Simulation summary

Within rev-vdW-DF2, Si₂H₆* + Br* → SiH₃SiH₂* + HBr* on Si-terminated Mo₃Si(110) with a Br precoverage of 7.4 per nm² (supercell area of 1.35 nm²) (remark: this method missed its lab check on clean surfaces' barriers; the layer rearranges into a higher form than its reference, and a lower one may exist; an adsorbed state may be short-lived; the barrier may be too low, as DFT didn't follow the whole path) is found to have a reverse activation barrier from the separately adsorbed products of 1.08 eV.

H loss from adsorbed H₂O to give OH* and H* on Ir(111) after preadsorption of 1.9 C5H5 per nm² (supercell area of 1.61 nm²) was studied in RPBE//rev-vdW-DF2 (remark: the layer has a lower arrangement that the search missed; counts from the reactant's rearranged layer; the top may be too high, as its layer is in a higher form than the reactant's), where its reverse activation barrier from the separately adsorbed products equals 0.54 eV and its energy of the transition state relative to the gas-phase reactant equals 0.79 eV.